Q: What does r²SCAN+rVV10 give for Bi₇Sb₅ in Cm, no. 8?
A: The average Bader volume of Bi is 33.0 Å³ and the average Bader volume of Sb is 34.4 Å³.

Q: What does r²SCAN+rVV10 give for BaY2PdSe4 in Cmcm?
A: The average Bader volume of Ba is 26.1 Å³, the average Bader volume of Y is 15.3 Å³, the average Bader volume of Pd is 21.0 Å³ and the average Bader volume of Se is 32.0 Å³.

Task: estimate the r2SCAN meta-GGA result for Sr₂Ag₃Ga₄Al in P-4m2, no. 115.
Answer: average Bader volume of Sr 19.4 Å³, average Bader volume of Ag 24.3 Å³, average Bader volume of Ga 22.2 Å³ and average Bader volume of Al 15.2 Å³

Task: estimate the r2SCAN meta-GGA result for HfFeNiAl in F-43m.
Answer: average Bader volume of Hf 13.0 Å³, average Bader volume of Fe 16.8 Å³, average Bader volume of Ni 16.9 Å³ and average Bader volume of Al 8.7 Å³

Task: estimate the r2SCAN meta-GGA result for ordered Hf₀.₈Zr₀.₂Zn in P4/mmm, no. 123.
Answer: average Bader volume of Hf 16.7 Å³, average Bader volume of Zr 16.8 Å³ and average Bader volume of Zn 18.8 Å³

Q: What does r2SCAN meta-GGA give for Nb₄CoNi in P4/mcc, no. 124?
A: The average Bader volume of Nb is 16.1 Å³, the average Bader volume of Co is 14.2 Å³ and the average Bader volume of Ni is 14.6 Å³.

Q: What does r2SCAN meta-GGA give for Sr₂Mg₃Rh₂ in C2/m, no. 12?
A: The average Bader volume of Sr is 21.7 Å³, the average Bader volume of Mg is 12.0 Å³ and the average Bader volume of Rh is 44.5 Å³.

Q: What does r2SCAN meta-GGA give for LaTaGe₃ in P6₃/mmc, no. 194?
A: The average Bader volume of La is 21.5 Å³, the average Bader volume of Ta is 16.4 Å³ and the average Bader volume of Ge is 21.8 Å³.

Task: estimate the r²SCAN+rVV10 result for C₁₅H₁₁NO₄ in P-1, no. 2.
Answer: average Bader volume of C 9.9 Å³, average Bader volume of H 5.2 Å³, average Bader volume of O 16.6 Å³ and average Bader volume of N 13.2 Å³

Q: What does r2SCAN meta-GGA give for ZrRh6Al5 in Cmmm?
A: The average Bader volume of Zr is 11.6 Å³, the average Bader volume of Rh is 21.3 Å³ and the average Bader volume of Al is 5.8 Å³.

Q: What does r2SCAN meta-GGA give for HfPd5In4 in P4/mmm?
A: The average Bader volume of Hf is 12.9 Å³, the average Bader volume of Pd is 19.2 Å³ and the average Bader volume of In is 17.0 Å³.

Q: What does r2SCAN meta-GGA give for Ba₂Au₄ZnSn₃ in P-4m2, no. 115?
A: The average Bader volume of Ba is 26.9 Å³, the average Bader volume of Au is 27.9 Å³, the average Bader volume of Zn is 17.4 Å³ and the average Bader volume of Sn is 23.8 Å³.

Q: What does r2SCAN meta-GGA give for Ni₂IrSn₄ in C2/m, no. 12?
A: The average Bader volume of Ni is 13.4 Å³, the average Bader volume of Ir is 22.6 Å³ and the average Bader volume of Sn is 20.1 Å³.

Q: What does r2SCAN meta-GGA give for La2Rh3ZnGa4 in P-4m2?
A: The average Bader volume of La is 21.6 Å³, the average Bader volume of Rh is 22.2 Å³, the average Bader volume of Zn is 16.1 Å³ and the average Bader volume of Ga is 16.1 Å³.

Q: What does r2SCAN meta-GGA give for Y2IrAgC in P4/mmm?
A: The average Bader volume of Y is 15.4 Å³, the average Bader volume of Ir is 25.8 Å³, the average Bader volume of Ag is 28.4 Å³ and the average Bader volume of C is 11.9 Å³.

Task: estimate the r2SCAN meta-GGA result for GdCo₅P₃ in Pnma, no. 62.
Answer: average Bader volume of Gd 14.6 Å³, average Bader volume of Co 10.5 Å³ and average Bader volume of P 14.1 Å³